Computed values

clean h-La2O3(0001) surface, F atom (bonded to 2 La of the surface) of reacted ClF3 (split into ClF (on La) and 2 × F (on La)), coverage = 0.83/nm2 by HSE06 ΔSCF on r²SCAN+rVV10 geometries (remark: not checked against measurements; other products may be lower; a little less sure, as it converged slowly) => core-level F 1s binding-energy shift (relative to F bonded to Cl in gaseous ClF3, a mean over 3 such atoms) -4.63 eV
surface-hydroxylated m-HfO2(001) (7.6 OH_br/nm²), F atom (bonded to 2 Hf of the surface) of reacted MoF6 (split into F5MoO (with O from the slab, on Hf) and F (on Hf)), coverage = 0.95/nm2 by r²SCAN ΔSCF on r²SCAN+rVV10 geometries (remark: not checked against measurements; other products may be lower) => core-level F 1s binding-energy shift (relative to F bonded to Mo in gaseous MoF6) -2.54 eV, initial-state part of the F 1s shift (relative to F bonded to Mo in gaseous MoF6) -1.62 eV, final-state (screening) part of the F 1s shift (relative to F bonded to Mo in gaseous MoF6) -0.92 eV
clean (110)-oriented NiAl surface, F atom (bonded to Al of the surface; one of 2 alike) of reacted ClF3 (split into Cl (on Al and Ni) and 3 × F (on Al)), coverage = 1.08/nm2 by PBEsol ΔSCF on r²SCAN+rVV10 geometries (remark: not checked against measurements; other products may be lower) => core-level F 1s binding-energy shift (relative to F bonded to Cl in gaseous ClF3, a mean over 3 such atoms, after adding the adsorbate-free surface's work function) -4.98 eV
(101) face of alpha-cristobalite SiO2 carrying 4.9 hydroxyls per square nanometre as single silanols, F atom (in C5HCuF6O2; bonded to C; one of 6 alike) of the adsorbed product of the step O-H* + Cu(hfac)2 → O-Cu(hfac)* + Hhfac, coverage = 0.61/nm2 by r²SCAN ΔSCF on r²SCAN+rVV10 geometries (remark: not checked against measurements; the product may have lower forms) => core-level F 1s binding-energy shift (relative to F bonded to H in gaseous HF) -0.09 eV, initial-state part of the F 1s shift (relative to F bonded to H in gaseous HF) 2.06 eV, final-state (screening) part of the F 1s shift (relative to F bonded to H in gaseous HF) -2.15 eV
4H-SiC (space group P63mc, no. 186), complex of a Sc substitutional on Si and a F substitutional on C, 4H polytype, charge +2, on the C site with 4 Si at 1.88 to 1.90 Å and the Si site with 4 C at 1.88 to 1.89 Å, atom: F with 3 Si at 1.87 to 2.35 Å and 1 Sc at 2.09 Å, part of the defect by r²SCAN ΔSCF (remark: such values missed their lab check, which had only other elements) => core-level F 1s binding-energy shift (relative to F on C's site at charge +1) 1.02 eV, initial-state part of the F 1s shift (relative to F on C's site at charge +1) 1.24 eV, final-state (screening) part of the F 1s shift (relative to F on C's site at charge +1) -0.22 eV
clean (100)-oriented MgO surface, F atom (in C5HF6O2; bonded to C; one of 6 alike) of reacted hexafluoroacetylacetone (enol) (split into C5HF6O2 (on Mg) and H (on O)), coverage = 0.71/nm2 by HSE06 ΔSCF on r²SCAN+rVV10 geometries (remark: not checked against measurements; other products may be lower) => core-level F 1s binding-energy shift (relative to F bonded to C in gaseous Hhfac, a mean over 6 such atoms) -1.50 eV
bare (111)-oriented palladium surface, F atom (in F5W; bonded to W; F-W 1.89 Å; one of 4 alike) of the adsorbed product of the step WF6 → WF5* + F*, coverage = 0.95/nm2 by RPBE ΔSCF on r²SCAN+rVV10 geometries (remark: not checked against measurements; the product may have lower forms) => core-level F 1s binding-energy shift (relative to F bonded to W in gaseous WF6, after adding the adsorbate-free surface's work function) -4.43 eV
bare W(110), F atom (in F3W; bonded to W) of the adsorbed product of the step WF4* → WF3* + F* (earlier: WF6 dissociates at its bond to F, then the fragment gives F to the face), coverage 0.88 per nm² by r²SCAN ΔSCF on r²SCAN+rVV10 geometries (remark: not checked against measurements; the product may have lower forms) => core-level F 1s binding-energy shift (relative to F bonded to W in gaseous WF6, after adding the adsorbate-free surface's work function) -5.11 eV, initial-state part of the F 1s shift (relative to F bonded to W in gaseous WF6, after adding the adsorbate-free surface's work function) -2.64 eV, final-state (screening) part of the F 1s shift (relative to F bonded to W in gaseous WF6, after adding the adsorbate-free surface's work function) -2.47 eV
alpha-quartz GeO2 (space group P3121), F on O's site next to Si on Ge's site, charge +1, atom: F with 1 Si at 1.59 Å, part of the defect by PBEsol ΔSCF on r²SCAN geometries (remark: such values missed their lab check, which had only other elements) => core-level F 1s binding-energy shift (relative to F on O's site at charge +1) -1.28 eV
hydroxylated β-Ga2O3(010) surface with 5.8 terminal and 5.8 bridging OH groups per nm², F atom (bonded to Ga of the surface; accepting an H bond from O) of reacted HF (split into F (on Ga) and H2O (with OH from the slab, with no bond to the surface)), coverage = 0.73/nm2 by HSE06 ΔSCF on r²SCAN+rVV10 geometries (remark: not checked against measurements; other products may be lower) => core-level F 1s binding-energy shift (relative to F bonded to H in gaseous HF) -4.97 eV
bixbyite Sc2O3, complex of a N substitutional on O and a F substitutional on O, charge 0, atom: F with 4 Sc at 2.15 to 2.33 Å and 4 O at 2.71 to 2.76 Å, part of the defect by HSE06 ΔSCF on r²SCAN geometries (remark: such values missed their lab check, which had only other elements) => core-level F 1s binding-energy shift (relative to F on O's site at charge +1) -0.43 eV
(111) facet of In2O3 in the bixbyite structure, hydroxylated to 3.4 bridging OH per nm², F atom (in F5W; bonded to W; F-W 1.89 Å) of the adsorbed product of the step O-H* + WF6 → O-WF5* + HF, coverage = 0.56/nm2 by PBEsol ΔSCF on r²SCAN+rVV10 geometries (remark: not checked against measurements; the product may have lower forms; less sure, as electrons probably drifted into a level that the hole pulls down) => core-level F 1s binding-energy shift (relative to F bonded to W in gaseous WF6) -3.80 eV